[TASK] Ge vacancy near the interface between SiO2 and relaxed Si0.25Ge0.75(001), 6.1 Å into Si0.25Ge0.75 from interface 2, local environment 3 Ge + 1 Si (remark: one site in one model; a nearby site is lower; a lower state of another sort isn't counted; the same calculation in HSE06 missed its lab check): Et − Ev (-1/-2), Si0.25Ge0.75 = 0.53 eV